Simulation summary

When a random alloy of Ag0.233Cu0.767AlO2 in R-3m is calculated with r2SCAN meta-GGA, the mixing energy is 11.0 meV/atom, the interaction parameter is 0.245 eV per shared site, the density is 5.44 g/cm³ and the volume above Vegard's law is 0.0 %.
When the (110) surface of GdCu4In in F-43m, no. 216 (terminated by a half-occupied layer of Cu, with GdCu2In beneath) is calculated with r2SCAN meta-GGA, the outer atoms move out from slab middle (Cu) is -0.33 Å.